First-principles data

crystal, method, remark, result
"junction between ZnxCd1−xSe (x = 0.1875) and Zn0.125Cd0.5Mg0.375S0.4375Se0.4375Te0.125, pseudomorphic on Zn0.25Cd0.75Se(001)", HSE06+SOC, -, barrier height for electrons going from Zn0.1875Cd0.8125Se to Zn0.125Cd0.5Mg0.375S0.4375Se0.4375Te0.125 0.409 eV; barrier height for holes going from Zn0.1875Cd0.8125Se to Zn0.125Cd0.5Mg0.375S0.4375Se0.4375Te0.125 0.115 eV; calculated band gap of Zn0.1875Cd0.8125Se 1.49 eV; calculated band gap of Zn0.125Cd0.5Mg0.375S0.4375Se0.4375Te0.125 2.01 eV
ZnSe/ZnS on ZnS0.5Se0.5(001), HSE06+SOC, -, barrier height for electrons going from ZnSe to ZnS 0.194 eV; barrier height for holes going from ZnSe to ZnS 0.661 eV; calculated band gap of ZnSe 2.33 eV; calculated band gap of ZnS 3.18 eV
In0.25Ga0.75As/In0.25Al0.75As on In0.125Al0.875As(001), HSE06+SOC, -, barrier height for electrons going from In0.25Ga0.75As to In0.25Al0.75As 0.584 eV; barrier height for holes going from In0.25Ga0.75As to In0.25Al0.75As 0.403 eV; calculated band gap of In0.25Ga0.75As 0.908 eV; calculated band gap of In0.25Al0.75As 1.90 eV
"junction between GaP and GaAs1−xPx (x = 0.875), pseudomorphic on GaP(110)", HSE06+SOC, -, barrier height for electrons going from GaP to GaAs0.125P0.875 -0.0123 eV; barrier height for holes going from GaP to GaAs0.125P0.875 -0.120 eV; calculated band gap of GaP 2.22 eV; calculated band gap of GaAs0.125P0.875 2.09 eV
"junction between β-AlInxGa1−xO3 (x = 0.25) and β-(InxGa1−x)2O3 (x = 0.125), pseudomorphic on β-AlIn0.25Ga0.75O3(001)", a dielectric-dependent hybrid+SOC, -, barrier height for electrons going from β-AlIn0.25Ga0.75O3 to β-In0.25Ga1.75O3 -0.714 eV; calculated band gap of β-AlIn0.25Ga0.75O3 5.75 eV; calculated band gap of β-In0.25Ga1.75O3 4.90 eV
"junction between Ge and Si1−xGex (x = 0.53125), pseudomorphic on Si(001)", HSE06+SOC, -, barrier height for electrons going from Ge to Si0.46875Ge0.53125 -0.202 eV; barrier height for holes going from Ge to Si0.46875Ge0.53125 0.505 eV; calculated band gap of Ge 0.455 eV; calculated band gap of Si0.46875Ge0.53125 0.758 eV
"junction between AlxGa1−xN (x = 0.125) and GaN, pseudomorphic on In0.1875Ga0.8125N(0001)", HSE06+SOC, -, barrier height for electrons going from Al0.125Ga0.875N to GaN -0.132 eV; calculated band gap of Al0.125Ga0.875N 3.14 eV; calculated band gap of GaN 2.93 eV
"junction between Si1−xGex (x = 0.59375) and Si1−xGex (x = 0.25), pseudomorphic on Si0.75Ge0.25(001)", HSE06+SOC, -, barrier height for electrons going from Si0.40625Ge0.59375 to Si0.75Ge0.25 -0.167 eV; barrier height for holes going from Si0.40625Ge0.59375 to Si0.75Ge0.25 0.353 eV; calculated band gap of Si0.40625Ge0.59375 0.834 eV; calculated band gap of Si0.75Ge0.25 1.02 eV
"junction between GaP and In0.1875Al0.4375Ga0.375P, pseudomorphic on In0.125Ga0.875P(001)", HSE06+SOC, -, barrier height for electrons going from GaP to In0.1875Al0.4375Ga0.375P -0.142 eV; barrier height for holes going from GaP to In0.1875Al0.4375Ga0.375P 0.253 eV; calculated band gap of GaP 2.07 eV; calculated band gap of In0.1875Al0.4375Ga0.375P 2.18 eV
Hg0.6875Mg0.3125S0.5Te0.5/MgSe0.375Te0.625 on Zn0.25Mg0.75Te(001), HSE06+SOC, -, barrier height for electrons going from Hg0.6875Mg0.3125S0.5Te0.5 to MgSe0.375Te0.625 1.70 eV; barrier height for holes going from Hg0.6875Mg0.3125S0.5Te0.5 to MgSe0.375Te0.625 0.440 eV; calculated band gap of Hg0.6875Mg0.3125S0.5Te0.5 0.645 eV; calculated band gap of MgSe0.375Te0.625 2.79 eV
"junction between InxGa1−xSb (x = 0.4375) and In0.75Al0.25As0.4375Sb0.5625, pseudomorphic on GaSb(001)", HSE06+SOC, -, barrier height for electrons going from In0.4375Ga0.5625Sb to In0.75Al0.25As0.4375Sb0.5625 -0.190 eV; barrier height for holes going from In0.4375Ga0.5625Sb to In0.75Al0.25As0.4375Sb0.5625 0.362 eV; calculated band gap of In0.4375Ga0.5625Sb 0.326 eV; calculated band gap of In0.75Al0.25As0.4375Sb0.5625 0.497 eV
"junction between In0.3125Ga0.6875As0.25Sb0.75 and GaAs1−xSbx (x = 0.6875), pseudomorphic on GaSb(001)", HSE06+SOC, -, barrier height for electrons going from In0.3125Ga0.6875As0.25Sb0.75 to GaAs0.3125Sb0.6875 0.0184 eV; barrier height for holes going from In0.3125Ga0.6875As0.25Sb0.75 to GaAs0.3125Sb0.6875 -0.0308 eV; calculated band gap of In0.3125Ga0.6875As0.25Sb0.75 0.313 eV; calculated band gap of GaAs0.3125Sb0.6875 0.300 eV
"junction between Si0.3125Ge0.5625Sn0.125 and Ge, pseudomorphic on Ge(110)", HSE06+SOC, -, barrier height for electrons going from Si0.3125Ge0.5625Sn0.125 to Ge 0.0493 eV; barrier height for holes going from Si0.3125Ge0.5625Sn0.125 to Ge -0.0521 eV; calculated band gap of Si0.3125Ge0.5625Sn0.125 0.719 eV; calculated band gap of Ge 0.716 eV
SrZrO3/La0.5Y0.5LuO3 on Ba0.5Sr0.5HfO3(001), a dielectric-dependent hybrid+SOC, this method failed a lab check: barrier for electrons, barrier height for electrons going from SrZrO3 to La0.5Y0.5LuO3 1.39 eV
"junction between In0.1875Al0.125Ga0.6875As and Al0.5Ga0.5As0.8125Sb0.1875, pseudomorphic on GaAs(001)", HSE06+SOC, -, barrier height for electrons going from In0.1875Al0.125Ga0.6875As to Al0.5Ga0.5As0.8125Sb0.1875 0.350 eV; barrier height for holes going from In0.1875Al0.125Ga0.6875As to Al0.5Ga0.5As0.8125Sb0.1875 -0.0210 eV; calculated band gap of In0.1875Al0.125Ga0.6875As 1.23 eV; calculated band gap of Al0.5Ga0.5As0.8125Sb0.1875 1.56 eV
"junction between β-(AlxGa1−x)2O3 (x = 0.625) and β-(AlxGa1−x)2O3 (x = 0.125), pseudomorphic on β-Al1.25Ga0.75O3(010)", a dielectric-dependent hybrid+SOC, -, barrier height for electrons going from β-Al1.25Ga0.75O3 to β-Al0.25Ga1.75O3 -1.12 eV; calculated band gap of β-Al1.25Ga0.75O3 6.74 eV; calculated band gap of β-Al0.25Ga1.75O3 5.50 eV
In0.1875Al0.0625Ga0.75As/Al0.4375Ga0.5625As0.75Sb0.25 on GaAs(001), HSE06+SOC, -, barrier height for electrons going from In0.1875Al0.0625Ga0.75As to Al0.4375Ga0.5625As0.75Sb0.25 0.468 eV; barrier height for holes going from In0.1875Al0.0625Ga0.75As to Al0.4375Ga0.5625As0.75Sb0.25 -0.136 eV; calculated band gap of In0.1875Al0.0625Ga0.75As 1.12 eV; calculated band gap of Al0.4375Ga0.5625As0.75Sb0.25 1.45 eV
"junction between InxGa1−xAs (x = 0.125) and In0.0625Al0.3125Ga0.625As0.6875P0.3125, pseudomorphic on In0.125Al0.875As(001)", HSE06+SOC, -, barrier height for electrons going from In0.125Ga0.875As to In0.0625Al0.3125Ga0.625As0.6875P0.3125 0.491 eV; barrier height for holes going from In0.125Ga0.875As to In0.0625Al0.3125Ga0.625As0.6875P0.3125 0.241 eV; calculated band gap of In0.125Ga0.875As 1.02 eV; calculated band gap of In0.0625Al0.3125Ga0.625As0.6875P0.3125 1.75 eV
"junction between ZnxCd1−xSe (x = 0.125) and Zn0.125Cd0.25Mg0.625S0.125Se0.875, pseudomorphic on Zn0.25Cd0.75Se(001)", HSE06+SOC, -, barrier height for electrons going from Zn0.125Cd0.875Se to Zn0.125Cd0.25Mg0.625S0.125Se0.875 0.763 eV; barrier height for holes going from Zn0.125Cd0.875Se to Zn0.125Cd0.25Mg0.625S0.125Se0.875 0.494 eV; calculated band gap of Zn0.125Cd0.875Se 1.44 eV; calculated band gap of Zn0.125Cd0.25Mg0.625S0.125Se0.875 2.69 eV
LaGaO3/La0.5Y0.5Al0.25Sc0.75O3 on SrTiO3(001), a dielectric-dependent hybrid+SOC, this method failed a lab check: barrier for electrons, barrier height for electrons going from LaGaO3 to La0.5Y0.5Al0.25Sc0.75O3 0.768 eV
Ba0.5Pb0.5HfO3/PbSnO3 on PbSnO3(001), a dielectric-dependent hybrid+SOC, this method failed a lab check: barrier for electrons, barrier height for electrons going from Ba0.5Pb0.5HfO3 to PbSnO3 -0.926 eV
"junction between AlAs and In0.4375Al0.4375Ga0.125P, pseudomorphic on GaAs(001)", HSE06+SOC, -, barrier height for electrons going from AlAs to In0.4375Al0.4375Ga0.125P 0.00971 eV; barrier height for holes going from AlAs to In0.4375Al0.4375Ga0.125P 0.183 eV; calculated band gap of AlAs 1.97 eV; calculated band gap of In0.4375Al0.4375Ga0.125P 2.16 eV
"junction between HgxMg1−xTe (x = 0.5) and CdTe, pseudomorphic on CdS0.1875Te0.8125(001)", HSE06+SOC, -, barrier height for electrons going from Hg0.5Mg0.5Te to CdTe 0.157 eV; barrier height for holes going from Hg0.5Mg0.5Te to CdTe -0.0857 eV; calculated band gap of Hg0.5Mg0.5Te 1.18 eV; calculated band gap of CdTe 1.25 eV
AlAs/GaP on GaAs0.375P0.625(110), HSE06+SOC, -, barrier height for electrons going from AlAs to GaP 0.482 eV; barrier height for holes going from AlAs to GaP 0.0515 eV; calculated band gap of AlAs 1.60 eV; calculated band gap of GaP 2.13 eV